DFT results

L12 Fe3Al [Pm-3m], (221) surface by r2SCAN meta-GGA -> surface energy γ 2.40 J m⁻²
Hf7 O16 Pd1(221) surface [C2/c] by r2SCAN meta-GGA -> surface energy γ 1.44 J m⁻²
Ge12Si12O47Te [P1], (011) surface by r2SCAN meta-GGA -> surface energy γ 0.87 J m⁻²
Bi2 Pt3 Sb1(100) surface [Cmcm] by GGA-PBEsol -> surface energy γ 0.78 J m⁻²
In31 Mo1 S8 Se40(001) surface [P1] by r2SCAN+rVV10 (remark: may be polar) -> surface energy γ 0.45 J m⁻²
Al2 Ir1 V3(30-31) surface [P6/mmm] by GGA-PBEsol -> surface energy γ 2.49 J m⁻²
A15 Zr3Sn(110) surface by r2SCAN meta-GGA -> surface energy γ 1.66 J m⁻²
Ba1 Cu3 F1 Gd12 O23(101) surface [P1] by r2SCAN meta-GGA (remark: may be polar) -> surface energy γ 0.99 J m⁻²
Ag1 Cd6 Mg24 O32 Tl1(010) surface [Cm] by r2SCAN meta-GGA -> surface energy γ 1.37 J m⁻²
barium uranate(100) surface [Pbcm] by r2SCAN+rVV10 -> surface energy γ 1.01 J m⁻²
BaZrTeO6 [P312], (10-11) surface by r2SCAN meta-GGA -> surface energy γ 0.87 J m⁻²
pentacopper silicide(0001) surface [P-62m] by r2SCAN meta-GGA -> surface energy γ 1.41 J m⁻²
Nb1 Re4 Ta3 W2(116) surface [I4/mmm] by r2SCAN meta-GGA -> surface energy γ 3.74 J m⁻²
ordered Mg0.75Cd0.25O(120) surface [Pmn2_1] by r2SCAN meta-GGA -> surface energy γ 1.32 J m⁻²
Mn3Ga7 [C2/m], (11-1) surface by r2SCAN meta-GGA -> surface energy γ 0.90 J m⁻²
strontium pyrotantalate(111) surface [Fd-3m] by r2SCAN meta-GGA (remark: may be polar) -> surface energy γ 2.02 J m⁻²
As4 Br1 C12 F31 N12(10-2) surface [P1] by r2SCAN+rVV10 -> surface energy γ 0.12 J m⁻²
Hf3ZrO8 [P1], (1-11) surface by r2SCAN meta-GGA -> surface energy γ 1.42 J m⁻²
Cd2 Cr3 Ir1 S8(210) surface [P4_332] by r2SCAN meta-GGA -> surface energy γ 1.03 J m⁻²
H3 Ni4(101) surface [I4/mmm] by r2SCAN meta-GGA -> surface energy γ 1.80 J m⁻²
Hf1 Ru4 Sc2 Ta1(02-21) surface [R-3m] by r2SCAN meta-GGA -> surface energy γ 2.72 J m⁻²
titanium diantimonide(112) surface [I4/mcm] by r2SCAN+rVV10 -> surface energy γ 1.07 J m⁻²
Cd2 Ge1 Te4(112) surface [P-42m] by r2SCAN+rVV10 -> surface energy γ 0.46 J m⁻²
tricalcium arsenate(001) surface [C2/c] by r2SCAN meta-GGA -> surface energy γ 0.76 J m⁻²